Calculated properties

baddeleyite-type hafnium(IV) oxide, Cr atom occupying a Hf lattice site, charge 0, spin 1, about C1 symmetry, nucleus: Cr with 6 O at 1.80 to 2.28 Å, part of the defect and with the most spin by DD-PBE0 on HSE06 geometries (remark: transition-metal guests' couplings missed their lab check; the orbital term is left out, and may be large) => isotropic ⁵³Cr hyperfine coupling constant 29.4 MHz, ⁵³Cr dipolar hyperfine coupling A_dip (A∥ = A_iso + 2A_dip) -12.5 MHz
c-elemental silicon, defect pair of interstitial Cr and a Ge substitutional, charge +1, spin 5/2, about C2v symmetry, nucleus: Cr with 9 Si at 2.47 to 2.76 Å and 1 Ge at 2.78 Å, part of the defect and with the most spin by HSE06 hybrid DFT (remark: transition-metal guests' couplings missed their lab check; the orbital term is left out, and may be large) => isotropic ⁵³Cr hyperfine coupling constant 17.9 MHz, ⁵³Cr dipolar hyperfine coupling A_dip (A∥ = A_iso + 2A_dip) -0.08 MHz
quartz (silicon(IV) oxide) [No. 154], Cr atom occupying a Si lattice site, charge +1, spin 1/2, about C2 symmetry, nucleus: Cr with 4 O at 1.67 to 1.68 Å, part of the defect and with the most spin by PBEsol on HSE06 geometries (remark: transition-metal guests' couplings missed their lab check; the orbital term is left out, and may be large) => isotropic ⁵³Cr hyperfine coupling constant 22.5 MHz, ⁵³Cr dipolar hyperfine coupling A_dip (A∥ = A_iso + 2A_dip) -23.7 MHz